First-principles data

formula & symmetry & functional & bulk modulus [GPa] \\
\hline
Zn$_3$CdAs$_8$ & C222, #21 & PBEsol & 52 \\